Computed values

| Crystal | Space group | System | Theory | Result | lab value |
|---|---|---|---|---|---|
| B2NP (11-20) | No. 156 | 7.2 Å film | optB88-vdW | electron affinity 3.99 eV | - |
| ScInAlN3 | No. 156 | neutral interstitial H atom (H_i), 24-atom cell, from the pure elements | PET-OMat-S+D3(BJ) (machine-learned potential) | defect formation energy 1.48 eV | - |
| Sb4SeS3I4 | No. 6 | - | PBE+D3 | volume 31.1 Å³ per atom | - |
| 1T-Sc2CCl2 | - | two-dimensional (2D) nanosheet, 3 layers | r2SCAN+rVV10 | ionization potential 6.15 eV | - |
| HfSi2N4 | Cc | C substituting for N (site 1 of 4), 1 in 16 | PBE | theoretical widest gap near the Fermi level 1.001 eV; theoretical gap between filled and empty levels 0.535 eV | - |
| InGa2Al3N6 | P3m1 | neutral Ga vacancy (site 1 of 2), 36-atom cell, from the pure elements | SevenNet-l3i5 (machine-learned potential) | defect formation energy 6.81 eV | - |
| B2 ZrOs (110) | - | 9.3 Å film | r2SCAN | work function 4.42 eV | - |
| Mg2TeS | P-4m2 | neutral Mg interstitial, 32-atom cell | PBE | largest shift of a host atom 0.860 Å | - |
| RuCuAl4 (100) | No. 129 | 8.3 Å film | PBE+rVV10L | density of states within about 0.2 eV of the Fermi level 0.402 states/eV per atom | - |
| rock-salt VC | Fm-3m | - | r2SCAN | energy of formation -0.59 eV per atom | formation enthalpy = -100.9 kJ/mol (NaCl type) |
| rock salt potassium fluoride | - | - | PBE | theoretical smallest direct gap 5.982 eV | band gap = 10.9 eV |
| Cd2ZnSTe2 (010) | No. 8 | 6.6 Å film | PBE | theoretical smallest direct gap 1.641 eV | - |
| indium(II) selenide (InSe) | No. 160 | two-dimensional (2D) nanosheet, 3 layers | HSE06@PBE | ionization potential 5.82 eV | - |
| potassium tetraselenoantimonate (K3SbSe4) | No. 161 | Si at the Sb position (Si_Sb), 1 in 4 | PBE | lattice constant a 11.80 Å; lattice constant c 13.39 Å; mean distance from the doped site to its 4 nearest neighbours 2.300 Å; change in volume per atom -0.922 % | - |
| breithauptite (nickel monoantimonide) | - | - | r2SCAN | density of states within about 0.4 eV of the Fermi level 0.506 states/eV per atom | - |
| ScGa3O6 | R3 | - | r2SCAN | volume 10.2 Å³ per atom | - |